DFT results

With HSE06+SOC, we obtain for Al0.625Ga0.375As/Ge on Ge(110) a valence band lineup (Al<sub>0.625</sub>Ga<sub>0.375</sub>As measured from Ge) of -0.994 eV, a calculated E<sub>g</sub>(Al<sub>0.625</sub>Ga<sub>0.375</sub>As) of 1.950 eV and a calculated E<sub>g</sub>(Ge) of 0.716 eV.